First-principles data

| Crystal | Space group | System | Theory | Remark | Result |
|---|---|---|---|---|---|
| LuBa$_2$Cu$_3$O$_6$ | P4/mmm | +1.6% uniaxial deformation along [001] | SCAN | doubtful | density of states within about 0.4 eV of the Fermi level 0.226 states/eV per atom |
| WMoAl10 | P312 | +2% biaxial strain in the (0001) plane | revPBE | - | density of states within about 0.4 eV of the Fermi level 0.201 states/eV per atom |
| WMoO$_6$ | Pmma | Pmma atomic arrangement with 33% mixed pairs | PBEsol | doubtful | density of states within about 0.4 eV of the Fermi level 0.050 states/eV per atom |
| Ru4GeV | P-6 | - | PBE | - | density of states within about 0.4 eV of the Fermi level 0.820 states/eV per atom |
| Cr7MoN8 | Cm | - | PW91 | doubtful | density of states within about 0.4 eV of the Fermi level 0.635 states/eV per atom |
| CoNi$_3$Si$_8$ | Cmmm | - | LDA | - | density of states within about 0.4 eV of the Fermi level 0.214 states/eV per atom |
| Al$_4$HfZrC$_5$ | R3m | - | PBEsol | - | density of states within about 0.4 eV of the Fermi level 0.168 states/eV per atom |
| Zr$_2$CN | P4/mmm | sheared by +2.4% between the [110] and [001] axes | MS2 | - | density of states within about 0.4 eV of the Fermi level 0.250 states/eV per atom; energy relative to the unstrained cell 3.677 meV/atom; shear stress 3.889 GPa |